crystal	symmetry	system	theory	remark	result
SnSi₃S₄Se₄	-	sheet	LDA	doubtful	electron affinity 5.86 eV
Li3In	Fm-3m	(110) surface, 4.7 Å film	PBE	-	surface energy 0.56 J/m2
BiSbS3	Cm	-	HSE06@PBE	-	calculated band gap 1.51 eV
Ga₂Al₂GeO₈(001)	C2/m	15.2 Å thick film	r2SCAN	-	surface energy 1.61 J/m2
TiGe2O6	C2	-	PBEsol	-	shortest distance between two atoms 1.740 Å
Ni₂AgSn(110)	Fm3̄m	4.3 Å thick film	BLYP	-	work function 3.99 eV
chalcopyrite LiGaSe₂(110)	-	10.4 Å thick film	HSE06@PBE	-	ionization energy 6.64 eV
HfPtSi(010)	Pnma	5.8 Å thick film	PBE	-	work function 4.61 eV
InAl₂N₃	Cmc2₁	-	PBEsol	-	energy of formation -0.93 eV/atom
Hf₂Ta₃NbC₆	P2/m	Mo incorporated on the Ta sublattice (site 1 of 2), 1 in every 6 substituted	r2SCAN	-	density of states within about 0.4 eV of the Fermi level 0.305 states/eV per atom
Ba₃In₂O₅F₂	I4/mmm	Cd incorporated on the In sublattice, 1 in every 4 substituted	vdW-DF-cx	doubtful: it includes the strain energy of another functional's geometry	substitution energy 2.44 eV
BaTiO₃	Amm2	vanadium incorporated on the Ti sublattice, 1 in every 6 substituted	PBE	doubtful: it includes the strain energy of another functional's geometry	substitution energy 2.50 eV
Ga4Al2P5Sb	P1	neutral Sb-on-Ga antisite (site 2 of 4), 24-atom cell	PBEsol	-	mean outward shift of the defect site's first shell of neighbours 0.216 Å; largest shift of a host atom 0.441 Å
CdSnSb2	R3m	-	PBE	-	lattice constant a 4.703 Å; lattice constant c 22.76 Å
Ga₂AlN₂Sb	Cm	-	MACE-MPA-0 (machine-learned potential)	-	elastic Debye temperature 260.2 K
matlockite-type BaFCl(100)	-	6.6 Å thick film	PBE	doubtful	shortest distance between two atoms 2.500 Å